O-transfer step from adsorbed CH₃C(O)O to the Ir(211) surface, CH₃C(O)O* → CH₃CO* + O* by RPBE//rev-vdW-DF2 (remark: not checked against measurements) -> energy of reaction with all species adsorbed separately 0.04 eV
NH₂/NH-terminated amorphous Si₃N₄ (4.3 NH₂/nm², 4.3 NH/nm²), reaction [C5HF6O2]* + HfCp(NMe2)3 → NMe2* + [C5HF6O2]Hf(C5H5)(NMe2)2 (HfCp(NMe2)3 = (cyclopentadienyl)tris(dimethylamido)hafnium) at a full inhibitor layer of hexafluoroacetylacetone (enol) (bound by Hhfac + NH2* → C5HO2F6* + NH3; 1.7 per nm²), less one molecule per cell,, 1.16 nm² surface unit cell by rev-vdW-DF2//r2SCAN+rVV10 (remark: not checked against measurements; its edge-sharing tetrahedra may be unusually reactive; one patch of a glass that a learned potential made; other bonds change too; the slab has a lower form) -> ΔE, separated reactants → adsorbed products -1.46 eV, ΔE, separated reactants → separated products -0.70 eV
isomerization of the cyclic adsorbate cyclo[CCCCHCHCH]* to ring-opened CCHCHCHCC* on Mo(321) by RPBE//rev-vdW-DF2 (remark: not checked against measurements) -> energy of reaction with all species adsorbed separately -0.90 eV
Si₀.₅Ge₀.₅(100)-(2×1) with one H per dimer atom, etch step (*Si)2(*SiH)GeH + H2O2(g) → (*Si)2GeH(OH) + *SiH(OH) (H2O2 breaking the Ge-Si dimer bond), bonded neighbors of one Ge in the initial state: H (1.54 Å), Si (2.40 Å), Si (2.41 Å), Si (2.44 Å), lateral cell area 1.22 nm² by r2SCAN+rVV10 (remark: not checked against measurements; one random arrangement of the alloy) -> reaction energy from the separated reactants to the product -4.66 eV
H-transfer step from adsorbed CH₂CC to the Ni(111) surface, CH₂CC* → CHCC* + H* by rev-vdW-DF2 (remark: not checked against measurements) -> energy of reaction with all species adsorbed separately 0.17 eV
amorphous TiO2 with 4.1 OH per nm², reaction [C4H12NSi]* + Ru(tmm)(CO)3 → [C4H12NSi]Ru(tmm)(CO)2* + CO (Ru(tmm)(CO)3 = tricarbonyl(trimethylenemethane)ruthenium) at a full inhibitor layer of bis(dimethylamino)dimethylsilane (bound by SiMe2(NMe2)2 + H* → SiC4H12N* + C2H7N; 2.0 per nm²), 1.46 nm² cell by rev-vdW-DF2//r2SCAN+rVV10 (remark: not checked against measurements; one patch of a glass that a learned potential made) -> ΔE, separated reactants → adsorbed products 0.61 eV, ΔE, separated reactants → separated products 0.76 eV
hydrogenated amorphous SiCN with 39 atomic percent hydrogen (simulated as Si₃₆N₂₂C₂₈H₅₄), reaction Si-C + H2S → Si-SH + H-C of one molecule with one Si-C bond, 1.92 Å bond selected for a low-energy activated complex, first shell of 2 N and 2 C for the attacked Si, 1 H and 3 Si for the leaving C, Si–C–neighbor angles 93°, 102°, 146° by rev-vdW-DF2 on r2SCAN+rVV10 geometries (remark: the same calculation in r2SCAN+rVV10 missed its lab check on reaction energies; the glass is a bond-switching model) -> ΔEr with respect to the isolated gas molecule and the empty glass host (exothermic if < 0) -0.44 eV
elementary reaction Ru(CH₃C(CH₂)CH₃)Cl₃* → RuCl₃* + CH₃C(CH₂)CH₃* on the Al termination of RuAl(100) by r2SCAN+rVV10//rev-vdW-DF2 (remark: this method puts whole depositions too far uphill; a bond is so stretched that an adsorbate may be little more than its pieces) -> energy of reaction with all species adsorbed separately 1.10 eV
the reaction CH2C(O)CHCO* → CHC(O)CHCO* + H* on Ru(10-11) by rev-vdW-DF2 (remark: not checked against measurements) -> energy of reaction with all species adsorbed separately 0.14 eV
reaction Al(N(CH3)2)2(MeCp)* → Al(N(CH3)2)2* + (MeCp)* on Al/Sc-terminated Al3Sc(111) by RPBE//rev-vdW-DF2 (remark: this method puts whole depositions too far uphill) -> energy of reaction with all species adsorbed separately -1.14 eV
the reaction NbCp(CO)2* → Nb(CO)2* + (Cp)* on Si-terminated NbSi2(10-12) by RPBE//rev-vdW-DF2 (remark: this method puts whole depositions too far uphill) -> energy of reaction with all species adsorbed separately 0.52 eV
amorphous HfO2 with 6.7 OH per nm², reaction MoCl5 → MoCl4* + Cl*, 1.19 nm² cell by ωB97M-V//r2SCAN+rVV10 (remark: not checked against measurements; one patch of a glass that a learned potential made; other bonds change too) -> ΔE, separated reactants → adsorbed products -3.93 eV
the reaction AlH(Me-amd)* → Al(Me-amd)* + H* on Al/Ir-terminated IrAl(110), Me-amd: N,N'-dimethylacetamidinate by optB88-vdW//rev-vdW-DF2 (remark: this method puts whole depositions too far uphill; a bond is so stretched that an adsorbate may be little more than its pieces) -> energy of reaction with all species adsorbed separately -0.04 eV
the reaction Mo(PF3)5* → Mo(PF3)4* + PF3* on Si-terminated hexagonal MoSi2(10-11) by rev-vdW-DF2 (remark: this method puts whole depositions too far uphill) -> energy of reaction with all species adsorbed separately -0.65 eV
a-SiO₂ (4.1 OH/nm²), reaction [CH3O3S]* + Hf(NMe2)4 → NMe2* + [CH3O3S]Hf(NMe2)3 (Hf(NMe2)4 = tetrakis(dimethylamido)hafnium) at a full inhibitor layer of methanesulfonic acid (bound by MeSO3H + OH* → CH3SO3* + H2O; 3.4 per nm²), less one molecule per cell,, 1.45 nm² surface unit cell by r2SCAN+rVV10 (remark: not checked against measurements; one patch of a glass that a learned potential made; the separated products may be too high; the slab has a lower form) -> ΔE, separated reactants → separated products -0.70 eV
reaction TiCpCl3* + Al* → TiCpCl2* + AlCl* on Al-terminated γ-TiAl(110) by optB88-vdW//rev-vdW-DF2 (remark: this method puts whole depositions too far uphill) -> energy of reaction with all species adsorbed separately -1.58 eV
reaction Co(tmeda)Cl* + AlH(CH3)2Cl* → Co(tmeda)(CH3)Cl* + AlH(CH3)Cl* on Al/Co-terminated CoAl(110), tmeda: tetramethylethylenediamine by r2SCAN+rVV10//rev-vdW-DF2 (remark: this method puts whole depositions too far uphill; the energy of spin polarization is rev-vdW-DF2's; the slab's lower magnetic state isn't used) -> energy of reaction with all species adsorbed separately -0.13 eV
Ni(CH₂CHCH₂)(CH₂CHCH)(a) → Ni(CH₂CHCH₂)(a) + CH₂CHCH(a), NiSi(111), Ni/Si termination by optB88-vdW//rev-vdW-DF2 (remark: this method puts whole depositions too far uphill) -> energy of reaction with all species adsorbed separately -0.56 eV
bare W(110) surface, reaction [C2H5O]* + Hf(MeCp)2Me(OMe) → Me* + [C2H5O]Hf(MeCp)2(OMe) (Hf(MeCp)2Me(OMe) = methoxo(methyl)bis(methylcyclopentadienyl)hafnium) at a full inhibitor layer of ethanol (bound by EtOH → C2H5O* + ½ H2; 6.7 per nm²), 1.48 nm² surface unit cell by rev-vdW-DF2//r2SCAN+rVV10 (remark: not checked against measurements; the separated products may be too high) -> ΔE, separated reactants → separated products 0.07 eV
bare Pt(111) surface, reaction [C5H14NSi]* + MoO2Cl2 → Cl* + [C5H14NSi]MoO2Cl* at a full inhibitor layer of (dimethylamino)trimethylsilane (bound by SiMe3(NMe2) → SiC5H14N* + ½ H2; 1.8 per nm²), 1.67 nm² surface unit cell by rev-vdW-DF2//r2SCAN+rVV10 (remark: not checked against measurements) -> ΔE, separated reactants → adsorbed products -0.52 eV
HCO_ads → CO_ads + H_ads on silicon-terminated tetragonal WSi₂(112) by r2SCAN+rVV10//rev-vdW-DF2 (remark: not checked against measurements) -> energy of reaction with all species adsorbed separately 0.20 eV
Rh(111): cyclo[CH(CH₂CH₃)CH₂CH₂CH₂CH₂]* → cyclo[C(CH₂CH₃)CH₂CH₂CH₂CH₂]* + H* by optB88-vdW//rev-vdW-DF2 (remark: not checked against measurements) -> energy of reaction with all species adsorbed separately 0.30 eV
glassy Si₂N₂O, reaction Si-O + HCl → Si-Cl + H-O of one molecule with one Si-O bond, representative scissile bond of 1.63 Å, attacked Si center bearing 2 O and 2 N, departing O 2-fold coordinated by Si with a bond angle of 135° by rev-vdW-DF2 on r2SCAN+rVV10 geometries (remark: the same calculation in r2SCAN+rVV10 missed its lab check on reaction energies; a learned potential made the glass; the molecule splits at another bond first) -> ΔEr with respect to the isolated gas molecule and the empty glass host (exothermic if < 0) 1.47 eV
clean Si(001)-2×1, strained by −3.0% in its plane, reaction Ga (second layer) + Si (top layer) → Ga (top layer) + Si (second layer) (direct exchange between the top two layers; the two bonded atoms swap places directly, with no adatom or vacancy to help), 2.22 nm² cell by r2SCAN+rVV10 (remark: not checked against measurements) -> ΔE_rxn -0.56 eV, ΔEr to the product at the lowest-energy site found -0.68 eV
the reaction Ti(CH2)(CH3)* → Ti(CH3)* + CH2* on Si-terminated C54-TiSi2(111) by rev-vdW-DF2 (remark: this method puts whole depositions too far uphill) -> energy of reaction with all species adsorbed separately 0.02 eV
F-doped silicon oxide (SiOF) with 7 at.% F (amorphous Si₃₆F₈O₆₈ model), reaction Si-O + HF → Si-F + H-O of one molecule with one Si-O bond, for one 1.63 Å Si–O bond chosen for its low-energy transition state, attacked Si coordinated by 4 O, leaving O by 2 Si, Si–O–Si angle 132° by r2SCAN on r2SCAN+rVV10 geometries (remark: the same calculation in r2SCAN+rVV10 missed its lab check on reaction energies; the glass is a bond-switching model) -> ΔEr with respect to the isolated gas molecule and the empty glass host (exothermic if < 0) 0.21 eV
MoO(NH)Cl* → MoONCl* + H* on the Mo/N-terminated β-Mo₂N(001) surface by RPBE//rev-vdW-DF2 (remark: this method puts whole depositions too far uphill) -> energy of reaction with all species adsorbed separately -0.25 eV
cleavage of CHOH* into CH* and OH* on δ-Ni₂Si(100) terminated by Ni (axis convention b < a < c) by rev-vdW-DF2 (remark: not checked against measurements) -> energy of reaction with all species adsorbed separately -0.72 eV
elementary step Al(CH₃)₃Cl* + RhCl₂* → Al(CH₃)₂Cl* + Rh(CH₃)Cl₂* on Al/Rh-terminated RhAl(110) by RPBE//rev-vdW-DF2 (remark: this method puts whole depositions too far uphill; a pose with a barely broken bond is lower) -> energy of reaction with all species adsorbed separately -0.58 eV
hydroxylated wurtzite ZnO(0001), with 5.6 bridging OH per nm², etch step *Zn + *OH + HF(g) → *Zn-F + H2O(g) (HF turning OH into H2O), surface unit cell of 1.08 nm² by RPBE//r2SCAN+rVV10 (remark: not checked against measurements; the polar slab has an unscreened field) -> E_rxn, isolated reactants to isolated products -0.45 eV, ΔE (separated reactants → separated products, best site) -0.58 eV
the reaction Rh(Me-amd)* + H* → Rh* + HMe-amd* on Si-terminated MnP-type RhSi(011) (axes b < a < c), HMe-amd: N,N'-dimethylacetamidine, Me-amd: N,N'-dimethylacetamidinate by optB88-vdW//rev-vdW-DF2 (remark: this method puts whole depositions too far uphill) -> energy of reaction with all species adsorbed separately 0.50 eV
elementary step CH₃N(CH₃)CH₂CH(CH₂)O* + * → CH₃N(CH₃)CH₂CHCH₂* + O* on θ-CuAl₂(001) with Al termination by r2SCAN+rVV10//rev-vdW-DF2 (remark: not checked against measurements; the surface itself rearranges) -> energy of reaction with all species adsorbed separately -1.03 eV